amorphous InGaZnO4 of low density (4.75 g/cm³), O atom (bonded to 1 In and 2 Ga; 2.64 Å from the defect) at interstitial H (charge -1; as H on metal; nearest metals Ga at 1.5 Å, In at 3.0 Å, Ga at 3.2 Å, Ga at 3.4 Å and Ga at 3.5 Å) by HSE06 on r2SCAN geometries (remark: such values missed their lab check; a learned potential made the glass; usually not the lowest form at this charge) -> ¹⁷O quadrupolar coupling constant C_Q 5.60 MHz